wurtzite GaN, complex of a Be interstitial and Li replacing Ga, net magnetization 1 μB (q = +1), 0 μB (q = 0)
functional: r2SCAN
remark: it has rearranged away from the named sites; the same atoms are lower as another defect; one charge would lose its carrier to a band; depends on the cell's size; such values missed their lab check
effective harmonic phonon energy of the q = +1 potential energy curve in the +1/0 configuration coordinate diagram: 19 meV
reorganisation energy λ for q = 0, starting at the q = +1 equilibrium geometry: 0.26 eV
Huang–Rhys factor on the q = 0 potential energy surface, starting from the q = +1 structure: 5.0
effective harmonic phonon energy of the q = 0 potential energy curve in the +1/0 configuration coordinate diagram: 35 meV
emission FWHM at 0 K for electron capture in charge state +1: 0.34 eV

rutile (TiO$_2$), Fe replacing Ti, net magnetization 4 μB (q = 0), 5 μB (q = -1)
functional: HSE06
remark: depends on the cell's size; such values missed their lab check
effective harmonic phonon energy of the q = 0 potential energy curve in the 0/-1 configuration coordinate diagram: 33 meV
reorganisation energy λ for q = -1, starting at the q = 0 equilibrium geometry: 1.34 eV
Huang–Rhys factor on the q = -1 potential energy surface, starting from the q = 0 structure: 32
effective harmonic phonon energy of the q = -1 potential energy curve in the 0/-1 configuration coordinate diagram: 36 meV
emission FWHM at 0 K for electron capture in charge state 0: 0.60 eV

α-quartz SiO$_2$, complex of Zr replacing Si and Zr replacing Si, net magnetization 1 μB (q = +1), 0 μB (q = 0)
functional: HSE06
remark: it has rearranged away from the named sites; the pair isn't bound at some charges; one vibration describes it poorly; such values missed their lab check
effective harmonic phonon energy of the q = +1 potential energy curve in the +1/0 configuration coordinate diagram: 21 meV
Huang–Rhys factor on the q = 0 potential energy surface, starting from the q = +1 structure: 91
effective harmonic phonon energy of the q = 0 potential energy curve in the +1/0 configuration coordinate diagram: 21 meV
emission FWHM at 0 K for electron capture in charge state +1: 0.58 eV

monoclinic ZnGaInO$_4$ in P2/m, monoclinic, complex of Zn on the Ga site and Ga on the Zn site, ordered cations, spin moment of 1 μB in the +1 charge state and 0 μB in the 0 charge state, with the 0 state in a metastable geometry
functional: HSE06
remark: such values missed their lab check
effective harmonic phonon energy of the q = +1 potential energy curve in the +1/0 configuration coordinate diagram: 24 meV
reorganisation energy λ for q = 0, starting at the q = +1 equilibrium geometry: 1.04 eV
Huang–Rhys factor on the q = 0 potential energy surface, starting from the q = +1 structure: 28
effective harmonic phonon energy of the q = 0 potential energy curve in the +1/0 configuration coordinate diagram: 31 meV
emission FWHM at 0 K for electron capture in charge state +1: 0.50 eV